{"formula": "LiLa3Y3Al3Se14", "sg": "P3", "case": "(2-1-11) surface", "xc": "r2SCAN+rVV10", "surface energy σ [J/m^2]": 0.72}
{"formula": "YSbSe3", "sg": "Pnma", "case": "(100) facet", "xc": "r²SCAN", "surface energy σ [J/m^2]": 0.13}
{"formula": "TaAlSi", "sg": "Fdd2", "case": "(111) surface", "xc": "r²SCAN", "surface energy σ [J/m^2]": 2.02}
{"formula": "Sr2Mn2BiSbH2", "sg": "P4mm", "case": "(100) facet", "xc": "r²SCAN", "surface energy σ [J/m^2]": 0.82}
{"formula": "BeSiF6", "sg": "R-3", "case": "(11-20) facet", "xc": "r²SCAN", "surface energy σ [J/m^2]": 0.42}
{"formula": "SrCu2Ga8", "sg": "I4/mmm", "case": "(100) facet", "xc": "r²SCAN", "surface energy σ [J/m^2]": 0.84}
{"formula": "Cs14Rb4O7", "sg": "P-3", "case": "(01-11) surface", "xc": "r2SCAN+rVV10", "remark": "perhaps lowered by a distortion", "surface energy σ [J/m^2]": 0.19}
{"formula": "titania", "sg": "Pbcn", "case": "(010) facet", "experiment": "TiO2 (rutile, P42/mnm): mean surface energy 2.2 J/m² (anhydrous surface)", "xc": "r²SCAN", "surface energy σ [J/m^2]": 1.09}
{"formula": "Re2SeS3", "sg": "P-1", "case": "(01-1) surface", "xc": "r2SCAN+rVV10", "surface energy σ [J/m^2]": 0.69}
{"formula": "BPH4", "sg": "Pmn21", "case": "(010) facet, alt. termination", "xc": "r2SCAN+rVV10", "surface energy σ [J/m^2]": 0.11}
{"formula": "CdSnP8", "sg": "P-1", "case": "(1-10) facet", "xc": "r²SCAN", "surface energy σ [J/m^2]": 0.30}
{"formula": "half-Heusler TiNiPb", "case": "(110) facet, NM calculation", "xc": "r²SCAN", "surface energy σ [J/m^2]": 1.71}
{"formula": "titanium monocarbide", "sg": "P63/mmc", "case": "(10-10) facet", "experiment": "TiC (Fm-3m): mean surface energy 1.19 J/m² (polycrystal)", "xc": "r²SCAN", "surface energy σ [J/m^2]": 2.03}
{"formula": "BaCu4Al4", "sg": "I4/mmm", "case": "(001) surface", "xc": "r²SCAN", "surface energy σ [J/m^2]": 1.02}
{"formula": "Ca2BAsN4", "sg": "I-4", "case": "(301) facet", "xc": "r²SCAN", "remark": "may be polar", "surface energy σ [J/m^2]": 0.84}
{"formula": "cobalt sulfoantimonide", "sg": "P213", "case": "(110) facet, NM calculation", "xc": "r2SCAN+rVV10", "remark": "may be polar", "surface energy σ [J/m^2]": 1.45}
{"formula": "Li3LaTi2Nb2O12", "sg": "Pn-3", "case": "(100) surface", "xc": "r²SCAN", "surface energy σ [J/m^2]": 1.05}
{"formula": "Ag2AsS3", "sg": "Cm", "case": "(001) facet", "xc": "r²SCAN", "surface energy σ [J/m^2]": 0.19}
{"formula": "(C2H6)(CH4)(HCl)2(PCl2F)", "sg": "P1", "case": "(100) facet", "xc": "r2SCAN+rVV10", "surface energy σ [J/m^2]": 0.09}
{"formula": "Rb3Zn4As4I", "sg": "P4/mmm", "case": "(210) surface", "xc": "r²SCAN", "surface energy σ [J/m^2]": 0.37}
{"formula": "Ge3As4", "sg": "I-42m", "case": "(001) facet", "xc": "r²SCAN", "surface energy σ [J/m^2]": 0.46}
{"formula": "Nb19Ge5", "sg": "Pmmm", "case": "(013) facet", "xc": "r²SCAN", "surface energy σ [J/m^2]": 2.21}
{"formula": "MgAl3", "sg": "R-3m", "case": "(10-17) facet", "xc": "GGA-PBEsol", "surface energy σ [J/m^2]": 0.85}
{"formula": "PbHgSe2", "sg": "P3m1", "case": "(11-21) facet", "xc": "r2SCAN+rVV10", "surface energy σ [J/m^2]": 0.43}